First-principles data

[ωB97X-D3(BJ)] gas-phase reaction Si(CH3)3(OCH3) + Si(O)(OSiH3)3 → Si(CH2)(CH3)2(OCH3) + Si(OH)(OSiH3)3, second reactant: a molecular model of a non-bridging oxygen, which is an Si-O radical; surface modeled: silica: O-H distance (new bond, second product) = 0.96 Å, O-H Mayer BO (bond formed, product 2) = 0.93, Hirshfeld charge of the reaction-site O atom in the second product = -0.31 e
[ωB97X-D3(BJ)] reactant complex of the gas-phase oxidative addition Ir(MeCp) + H2O → IrH(MeCp)(OH), triplet: scissile O–H bond distance = 0.97 Å, O-H Mayer bond order (bond broken by the reaction) = 0.96, Ir–O separation for the bond created by the reaction = 2.19 Å, Mayer bond order for the iridium–oxygen bond established in the course of the reaction = 0.32, Ir–H separation for the bond created by the reaction = 2.65 Å, Mayer bond order for the iridium–hydrogen bond established in the course of the reaction = 0.00
[ωB97X-D3(BJ)] the gas-phase oxidative addition MoCl4 + CH3OH → MoH(CH3O)Cl4: O···H distance for the cleaved bond in the product = 3.22 Å, MBO(O···H) for the cleaved bond in the product = 0.00, length of the new molybdenum–oxygen bond in the reaction product = 1.81 Å, Mayer bond order of the new Mo-O bond in the product = 1.14, length of the new molybdenum–hydrogen bond in the reaction product = 1.62 Å, Mayer bond order of the new Mo-H bond in the product = 0.88
[ωB97X-D3(BJ)] transition state of the gas-phase oxidative addition Rh(acac)(CO) + CH3OH → RhH(CH3O)(acac)(CO), singlet path; acac: acetylacetonate: breaking O–H bond length = 1.54 Å, Mayer bond order of the scissile oxygen–hydrogen bond = 0.27, forming Rh–O bond length = 2.02 Å, MBO of the forming Rh–O bond = 0.60, forming Rh–H bond length = 1.53 Å, MBO of the forming Rh–H bond = 0.75